Calculated properties

crystal & symmetry & system & functional & remark & result & measured \\
\hline
In$_4$GeAs$_3$ & I$\bar{4}$2m & - & r2SCAN+rVV10 & - & computed band gap E$_g$ 0.00 eV & - \\
MgSb$_2$ & Immm & - & r2SCAN+rVV10, from the Fermi surface & - & direction-averaged plasma frequency 5.41 eV & - \\
WZ gallium monoarsenide & - & - & r2SCAN+rVV10 & - & formation energy per atom -0.43 eV atom⁻¹ & GaAs (zincblende, F-43m): formation enthalpy = -74 kJ/mol \\
potassium silyl & Pnma & - & HSEsol & - & magnetic moment per atom 0.00 μB per atom & - \\
Hg$_2$In$_4$Sn$_3$(105) surface & I4/mmm & - & r²SCAN & perhaps lowered by a distortion & surface formation energy 0.20 J/m^2 & - \\
C$_6$H$_8$BN$_3$ & Cc & - & r2SCAN+D4 & - & formation energy per atom -0.02 eV atom⁻¹ & - \\
GaHfNbO$_6$ & Pna2$_1$ & - & HSE & - & computed E$_g$ (direct) 5.29 eV; crystallographic density D$_x$ 7.30 g cm⁻³; E$_{compound}$ − E$_{competing}$ phases 32 meV/atom & - \\
CuGe2Si4As3 & Imm2 & - & HSE & - & computed band gap E$_g$ 0.00 eV & - \\
tetragonal iron hemiboride & I4/mcm & - & phonons alone in PBEsol, with the spins held in order, at 300 K & - & phonon-limited electrical resistivity at room temperature 16.53 μΩ cm; phonon-limited electron mean free path at room temperature 6.5 nm & resistivity = 38 μΩ cm (293 K) \\
Ag$_2$Ni$_3$Mn$_3$FePd(PO$_4$)$_6$ & C2 & temperature: 300 & r2SCAN+U & - & 4-phonon to total scattering rate ratio τ$_{4ph}$⁻¹/τ$_{tot}$⁻¹ for heat-carrying modes (phonon BTE, r2SCAN+U, 300 K) 14.4 %; phonon mean free path at 50% cumulative lattice thermal conductivity at room temperature (BTE, r2SCAN+U) 6.0 nm & - \\
Na$_2$SrCu$_3$Sb$_3$ & P6$_3$/mcm & - & r2SCAN+rVV10 & - & formation energy per atom -0.39 eV atom⁻¹ & - \\
10H-SiC & P3m1 & (0001) surface & r²SCAN & may be polar & surface formation energy 4.29 J/m^2 & SiC (phase not stated): mean surface energy = 2.8 J/m² (ceramic) \\
Ta$_4$GeSi$_7$ & C2 & - & GGA-PBEsol & - & formation energy per atom -0.50 eV atom⁻¹ & - \\
Ca3B7C13 & Pmm2 & - & r²SCAN & - & shear modulus 73 GPa; Young's modulus E 187 GPa & - \\
Al$_6$Sb$_4$Te$_3$ & R3 & - & Boltzmann equation in r2SCAN+rVV10 & - & relative coherence contribution to the lattice thermal conductivity at room temperature (BTE, r2SCAN) 0.70 %; ratio of the largest to the smallest principal lattice thermal conductivity at room temperature in r2SCAN with van der Waals interactions 1; lowest directional κ$_L$ at room temperature (r2SCAN+vdW) 9.46 W/(m·K); r2SCAN+vdW average phonon linewidth-to-frequency ratio at room temperature 0.4 %; directionally averaged lattice thermal conductivity κ$_L$ at room temperature from the r2SCAN phonon BTE 9.66 W/(m·K) & - \\
Lu$_3$Pd$_8$Sb$_4$ & Fm$\bar{3}$m & - & r²SCAN & - & computed band gap E$_g$ 0.00 eV & - \\
Sc$_3$SnN & Pm$\bar{3}$m & - & GGA-PBEsol & - & formation energy per atom -1.30 eV atom⁻¹ & - \\
MgHgO$_2$ & R$\bar{3}$m & - & HSE & - & computed E$_g$ (direct) 3.65 eV & - \\
CuGaSi$_2$As$_4$(102) surface & I$\bar{4}$ & - & r²SCAN & may be polar & surface formation energy 0.81 J/m^2 & - \\
Nb$_2$Mo$_2$C$_3$ & I4/mmm & - & r²SCAN & - & crystallographic density D$_x$ 8.24 g cm⁻³; cohesive energy E$_c$ 7.09 eV atom⁻¹; total density of states (TDOS) at E$_F$ 0.371 per eV per atom & - \\
CoNiBe$_2$(112) surface & I4/mmm & no spin & r²SCAN & - & E$_{vac}$ − E$_F$ 4.57 eV & - \\
Mg$_4$VO$_5$ & C2/m & - & r2SCAN+U & - & phonon mean free path at 50% cumulative lattice thermal conductivity at room temperature (BTE, r2SCAN+U) 47.3 nm; 4-phonon to total scattering rate ratio τ$_{4ph}$⁻¹/τ$_{tot}$⁻¹ for heat-carrying modes (phonon BTE, r2SCAN+U, 300 K) 6.3 %; relative increase in r²SCAN+U κ$_{ph}$ at room temperature with isotope scattering switched off 6.2 % & - \\
ZnGeTeO$_6$ & P312 & temperature: 300 & HSE & - & BTE-calculated κ$_{latt}$ in the direction of easiest heat flow at room temperature (DFT-HSE06) 7.35 W/(m·K); isotropic average of κ$_l$ at room temperature in the absence of isotopic disorder (HSE06 Boltzmann transport calculation) 6.50 W/(m·K); Γ$_{4ph}$/Γ$_{total}$ of heat-carrying modes (300 K, BTE, HSE06) 15.2 %; mean free path above which phonons carry half of the heat at room temperature (Boltzmann transport, HSE06) 18.8 nm; BTE-calculated a-axis lattice thermal conductivity κ$_L$ at room temperature at the HSE06 level 7.35 W/(m·K); κ$_{lat}$ along the b axis at room temperature from the phonon Boltzmann equation in HSE06 7.35 W/(m·K) & - \\
BaCd$_4$Se$_2$S$_3$ & P$\bar{4}$m2 & - & r2SCAN+rVV10 & - & bulk modulus B 56 GPa & - \\